Simulation summary

* CsClF2 (C2/m), S substituting for Cl, 1 in 8: HSE06 hybrid DFT substitution energy 0.70 eV
* V6MoGe (Pm-3): DFT (PBEsol) volume 13.4 Å³ per atom
* thortveitite (O7Sc2Si2) (C2/m, monoclinic), lead at the scandium position, 1 in every 6 substituted: HSE06 hybrid DFT calculated widest gap near the Fermi level 3.711 eV, calculated gap between filled and empty levels 1.222 eV, net spin moment of the cell 1 μB, largest spin moment on one atom 0.309 μB
* monoclinic Hf2S7Se3Zr3 (Cm, monoclinic): HSE06+D3 calculated band gap 1.41 eV
* hexagonal Ca5Pb3 (P6_3/mcm, hexagonal): HSE12s density of states within about 0.4 eV of the Fermi level 0.523 states/eV per atom
* In2Bi2Te5 (P-3m1), Pb substituting for In, 1 in 8: rVV10 substitution energy -0.12 eV
* monoclinic AlRb6Sb3 (P2_1/m, monoclinic), silicon at the aluminum position, 1 in every 4 substituted: r2SCAN meta-GGA lattice constant a 10.73 Å, lattice constant b 6.245 Å, lattice constant c 12.43 Å, mean distance from the doped site to its 3 nearest neighbours 2.571 Å, change in volume per atom -0.149 %
* MgHf2C (R3m), (11-20) surface, 9.8 Å film: DFT (PBEsol) density of states within about 0.2 eV of the Fermi level 0.683 states/eV per atom
* monoclinic AlAs7Ga3In3 (Cm, monoclinic), iron at the gallium position (site 2 of 3), 1 in every 9 substituted: PET-OMat-S (machine-learned potential) substitution energy 1.71 eV
* cubic Cs2F6NaTi (Fm-3m, cubic), neutral vacancy on the fluorine sublattice, cell size N_atoms = 30: PBEsol+DMFT largest lasting moment of a d shell in the paramagnet 1.954 μB, largest instantaneous moment of a d shell 2.045 μB
* Hf4ZrC5 (I4/mmm), neutral Hf vacancy (site 2 of 2), 50-atom cell, from the pure elements: r2SCAN meta-GGA formation energy 9.72 eV
* rhombohedral Hf3Se6Zr (R-3, rhombohedral): SG4 (remark: doubtful: it includes the strain energy of another functional's geometry) formation energy -1.30 eV per atom